Crystal	Space group	Theory	ΔH_f [eV per atom]
Cs3KHf2O6	P-1, No. 2	r2SCAN	-2.70